Simulation summary

Q: What does PET-OMAD-S (machine-learned potential) give for tetragonal Ag1 Cl1 Se1 Sr1 [P4/nmm]?
A: The E$_{form}$ is -1.44 eV/atom.

Task: estimate the MS2 result for tetragonal Nb2 Sb3 Si1 [P$\bar{4}$m2].
Answer: E$_{form}$ -0.27 eV/atom

Task: estimate the PET-OMAD-S+D3(BJ) (machine-learned potential) result for triclinic Ge1 S4 Se4 Si3 [P1].
Answer: E$_{form}$ -0.50 eV/atom

Q: What does r²SCAN give for orthorhombic Ca2 Ga1 Pt2 [Immm]?
A: The E$_{form}$ is -1.03 eV/atom.

Task: estimate the PBEsol+D3(BJ) result for RbTlS [P3m1].
Answer: E$_{form}$ -0.90 eV/atom

Q: What does GGA-PBEsol give for Li2CdZnSb2 [R3m]?
A: The E$_{form}$ is -0.34 eV/atom.

Q: What does SOGGA give for Co8Sn [I4/mmm]?
A: The E$_{form}$ is 0.01 eV/atom.

Q: What does GGA-PBEsol give for monoclinic Cu1 Ge1 P3 Si1 [Cm]?
A: The E$_{form}$ is -0.17 eV/atom.

Q: What does DFT-LDA give for monoclinic BaNb$_{2}$O$_{6}$ (barium metaniobate) [C2/m]?
A: The E$_{form}$ is -3.22 eV/atom.

Task: estimate the r²SCAN result for rhombohedral As1 Ga3 In2 P4 [R3m].
Answer: E$_{form}$ -0.41 eV/atom

Q: What does PET-OMat-S (machine-learned potential) give for monoclinic B4 Fe1 Mn1 Re2 [Pm]?
A: The E$_{form}$ is -0.30 eV/atom.

Q: What does MACE-MPA-0 (machine-learned potential) give for Zr4AuSnC2 [P-6m2]?
A: The E$_{form}$ is -0.77 eV/atom.

Q: What does r²SCAN-L give for cubic Al2 Pd1 Pt1 [Fm$\bar{3}$m]?
A: The E$_{form}$ is -0.88 eV/atom.

Q: What does TPSS give for alpha-Sr$_{2}$VO$_{4}$ (remark: doubtful: it includes the strain energy of another functional's geometry)?
A: The E$_{form}$ is -2.82 eV/atom.

Task: estimate the r²SCAN result for trigonal La1 N1 O2 Sc2 [P$\bar{3}$m1].
Answer: E$_{form}$ -2.86 eV/atom

Q: What does rev-vdW-DF2 give for Ti5WSb2 [P-4m2]?
A: The E$_{form}$ is -0.23 eV/atom.